Ge4Se3Te (Pm) (-1.6% uniaxial strain along [010]) was studied in GW (G0W0 from r2SCAN), where its calculated minimum direct energy gap equals 1.237 eV.
Within DFT-PBEsol, Ru2CoPt4Cu (P4/mmm) (-1.5% (001) biaxial strain, out-of-plane dimension fixed) is found to have an average in-plane stress (tensile positive) of -10.11 GPa.